Simulation summary

SnCd3Se4 in I-42m (-1% [100] uniaxial strain) was studied in r2SCAN, where its lowest zone-centre optic mode frequency (negative when imaginary) equals 31.03 cm^-1.
Hf4AsGaN2 in P-6m2 was studied in PET-MAD-S 1.6 (machine-learned potential), where its lowest zone-centre optic mode frequency (negative when imaginary) equals 69.66 cm^-1.